Calculated properties

a MnRh2O4(310) slab (space group No. 227) was studied in r2SCAN+U, where its surface energy equals 1.8 J/m2.
Within DFT-r2SCAN, Er2Co2Al (space group No. 71) (remark: 4f moments left out) is found to have a net magnetic moment μ of 0.0 μB/atom.
Ni4Au2Si7 (space group No. 115) was studied in DFT-r2SCAN, where its density ρ equals 7.40 g/cm3, its energy relative to competing phases equals 129 meV atom⁻¹, its atomisation energy per atom equals 4.68 eV atom⁻¹ and its DOS(E_F) equals 0.24 per eV per atom.
Within DFT-HSE06, ScAl2F9 (space group No. 164) is found to have a calculated band gap E_g of 9.3 eV.
Cs2TcCl6 (space group No. 225) was studied in DFT-r2SCAN, where its highest magnetic moment on any atom equals 2.08 μ_B, its saturation magnetic polarisation J_s equals 0.00 T and its ferromagnetic stabilization energy relative to the lowest competing magnetic order equals -4 meV per magnetic atom.
V5Cr (space group Cmmm) was studied in PBEsol+DMFT at 600 K with a fixed double counting, paramagnetic, where its E_g (DMFT, paramagnetic) equals 0.0 eV, its effective mass enhancement from dynamical mean-field theory equals 1.29, its linear specific-heat coefficient γ (DMFT, per f.u.) equals 28.1 mJ/(mol K²), its largest single-axis instantaneous local moment from dynamical mean-field theory equals 1.99 μ_B and its DMFT long-time local moment along one axis in the paramagnetic state, maximum over sites equals 0.30 μ_B.
Within DFT-r2SCAN, a TlPt2S3(0001) slab (space group No. 164) is found to have an IP of 5.2 eV.
chalcopyrite NaPN2 (space group No. 122) was studied in DFT-r2SCAN, where its shear modulus μ equals 93 GPa and its elastic modulus equals 229 GPa.
Lu2Ru (space group No. 140) was studied in DFT-r2SCAN, where its net magnetic moment μ equals 0.0 μB/atom.
Zr2NbH6 (space group No. 139) was studied in DFT-r2SCAN, where its cell volume per atom equals 9 Å3/atom.
Within DFT-r2SCAN, a Li2CdGeS4(112) slab (space group No. 82) is found to have a surface energy of 0.6 J/m2.
Mg2Si (space group Fm-3m) was studied in LAK, where its net magnetic moment μ equals 0.0 μB/atom.
CuAlGeTe4 (space group No. 82) was studied in r2SCAN+rVV10, where its formation energy per atom equals -0.3 eV atom⁻¹.
an Y12Ni6Pb(321) slab (space group No. 204) (NM calculation) was studied in DFT-PBEsol, where its electron work function equals 3.3 eV.
MgCdZn2Te4 (space group I-42m) was studied in r2SCAN+rVV10, quasi-harmonic to first order, where its mean linear thermal expansion coefficient at room temperature from r2SCAN equals 6.9 ppm/°C, its mean α_L (r²SCAN, 300–1000 K) equals 7.3 ppm/°C, its average Grüneisen parameter at room temperature (r2SCAN) equals 0.73 and its thermal pressure coefficient αK_T at room temperature calculated with r²SCAN equals 0.94 MPa/K.
In experiments on SrTe (Fm-3m), the cohesive energy is 660 kJ/mol, or 3.42 eV per atom (heats of formation). B1 SrTe was studied in diffusion Monte Carlo on cohesion (with LDA's fixed nodes), where its DMC atomization energy per atom equals 4.11 eV atom⁻¹.
Li5Ni3Mn2O10 (space group No. 2) was studied in r2SCAN+U, where its net magnetic moment μ equals 0.0 μB/atom.
Within DFT-HSE06, In2SnTe (space group No. 122) is found to have a calculated minimum direct band gap of 0.34 eV.
LiAlGeSe4 (space group No. 82) was studied in r2SCAN+rVV10, where its cell volume per atom equals 24 Å3/atom.
Within DFT-r2SCAN, Nb2CS MAX phase (space group P63/mmc) is found to have a formation energy per atom of -0.9 eV atom⁻¹.
KV5Te8 (space group C2/m) was studied in r2SCAN+DMFT at 600 K with a fixed double counting, where its relative DMFT spectral weight of the magnetic ions at the poorer gap edge (taken as 0 for no gap or a gap set by a wide band) equals 0.00 %.
a CaCu2Zn9(110) slab (space group No. 141) was studied in DFT-r2SCAN, where its electron work function equals 3.8 eV.
defect chalcopyrite HgGa2Te4 was studied in r2SCAN+rVV10, where its reaction energy for loss of solid Te equals 0.39 eV per Te atom and its first-step mass loss due to Te release equals 30.0 %.
Within DFT-r2SCAN, a L10 CrPt(100) slab is found to have a surface energy of 2.5 J/m2.
Within r2SCAN+DMFT at 600 K, paramagnetic, Cs3IrO4 (space group No. 62) (double counting: following, bands: r2scan, kelvin: 600) is found to have a long-lived local magnetic moment (DMFT) of 0.00 μ_B and an instantaneous local moment from dynamical mean-field theory of 1.33 μ_B.
The (100) surface of L10 FePt (space group P4/mmm) was studied in DFT-r2SCAN, where its electron work function equals 4.5 eV.
CrVS3 (space group No. 2) was studied in DFT-r2SCAN, where its highest magnetic moment on any atom equals 2.81 μ_B, its saturation magnetic polarisation J_s equals 0.27 T, its Fermi-level spin polarization magnitude equals 100 % and its ferromagnetic stabilization energy relative to the lowest competing magnetic order equals -41 meV per magnetic atom.
The (110) surface of Ga2SiSe (space group I-42d) was studied in r2SCAN+rVV10, where its IP equals 5.2 eV.
The (201) surface of ZrTiC (space group C2/m) was studied in DFT-r2SCAN, where its surface energy equals 1.9 J/m2.
Ti3Sn7O20 (space group No. 65) was studied in DFT-HSE06, where its formation energy per atom equals -2.1 eV atom⁻¹.
K2Fe5Se5 (space group I4/m) was studied in DFT-r2SCAN (remark: the magnetic order is undecided), where its highest magnetic moment on any atom equals 3.10 μ_B and its saturation magnetic polarisation J_s equals 0.00 T.
Within DFT-r2SCAN, CaAg4Al2 (space group I4/mmm) is found to have a density ρ of 6.73 g/cm3, an energy relative to competing phases of 14 meV atom⁻¹, an atomisation energy per atom of 3.19 eV atom⁻¹ and a DOS(E_F) of 0.29 per eV per atom.